PBEsol ΔSCF on r2SCAN+rVV10 geometries gives an In atom (bonded to 3 N, and to 2 O of the surface) of intact adsorbed In(NMe2)3 on bare amorphous InGaZnO4 (coverage 0.86 per nm²) (remark: not checked against measurements; one small patch, and a learned potential made the glass) a core-level In 3d5/2 binding-energy shift (relative to In bonded to 3 N in gaseous In(NMe2)3) of 0.44 eV.

PBEsol ΔSCF on r2SCAN+rVV10 geometries predicts that a surface In atom (bonded to 5 O, and to Cl of the adsorbate; 1.0 Å below the adsorbate-free surface's top heavy atom; one of 2 alike) beside reacted SiMe3Cl (split into C3H9Si (on O) and Cl (on In)) on (111)-oriented bixbyite In₂O₃ with a bare surface (0.56 nm⁻² coverage) (remark: its lab check passed, but had no case like this; other products may be lower) has a core-level In 3d5/2 binding-energy shift (relative to the substrate's own line) of 0.19 eV.